DFT results

| crystal | space group | case | theory | result |
|---|---|---|---|---|
| Mg2Zn3S5 | Imm2 | neutral Zn vacancy (site 2 of 2), 30-atom cell | r²SCAN | mean outward relaxation of the nearest neighbours around the defect 0.014 Å; displacement d_max of the most displaced host atom 0.093 Å |
| orthorhombic W4Mo4Cr | Fmmm, No. 69 | - | HSE12s | calculated band gap 0.00 eV |